{"formula": "zinc-blende AsGa", "case": "Hf incorporated on the Ga sublattice (HfGa), charge 0, spin 1/2, about D2 symmetry, nucleus: As with 3 Ga at 2.45 to 2.46 Å and 1 Hf at 2.58 Å, 2.58 Å from the atom with the most spin, mean of 4 alike", "xc": "DFT-HSE06", "⁷⁵As nuclear quadrupole coupling constant [MHz]": -107, "ηQ": 0.02, "Voronoi spin population of the atom [electrons]": 0.024, "local s-channel spin population (PAW-sphere projection) [electrons]": -0.002, "p contribution to the site's PAW-sphere spin magnetisation [electrons]": -0.013, "d-projected spin magnetization within the atom's PAW sphere [electrons]": 0.006}